{"formula": "Ac2Ti3O9", "sg": "P-3m1, trigonal", "xc": "r2SCAN", "formation energy [eV per atom]": -3.5}
{"formula": "Ca3PdAu2Sn3", "sg": "P-62m, hexagonal", "xc": "r²SCAN+rVV10", "formation energy [eV per atom]": -0.8}
{"formula": "MnPd3", "sg": "P6_3/mmc, hexagonal", "xc": "r2SCAN", "formation energy [eV per atom]": -0.3}
{"formula": "Bi4Si3S12", "sg": "I-43d, cubic", "xc": "r2SCAN", "formation energy [eV per atom]": -0.4}
{"formula": "Mg3ScN3", "sg": "P6_3/mmc, hexagonal", "xc": "r2SCAN", "formation energy [eV per atom]": -1.2}
{"formula": "Hf7Te8", "sg": "P4mm, tetragonal", "xc": "r²SCAN+D4", "formation energy [eV per atom]": -0.8}
{"formula": "Zr2CN", "sg": "R-3m, rhombohedral", "xc": "r2SCAN", "formation energy [eV per atom]": -1.5}
{"formula": "ZrV26", "sg": "Im-3m", "xc": "r2SCAN", "formation energy [eV per atom]": 0.0}
{"formula": "Hf7SnO16", "sg": "P1, triclinic", "xc": "r2SCAN", "formation energy [eV per atom]": -3.5}
{"formula": "B2 CoGa", "sg": "Pm-3m", "xc": "PBEsol", "formation energy [eV per atom]": -0.3, "measured": "formation enthalpy -71 kJ/mol (B2)"}
{"formula": "Li7BiTe2", "sg": "I4/mmm, tetragonal", "xc": "r²SCANh", "formation energy [eV per atom]": -1.0}
{"formula": "Ti3CrC4", "sg": "R-3m, rhombohedral", "xc": "r2SCAN", "formation energy [eV per atom]": -0.7}